Computed values

freestanding anatase (I41/amd) TiO₂ (101) slab with 6 cation layers, 2×1 in-plane supercell, bare slab, 2 Nd replacing Ti plus 1 O vacancy in a 39 Å² cell, dopants in the topmost cation layer / one-shot HSE06 on r2SCAN+rVV10 orbitals and geometries (remark: not checked against measurements) / solution energy (taking up hexagonal Nd2O3 and giving off rutile TiO2) 0.549 eV per Nd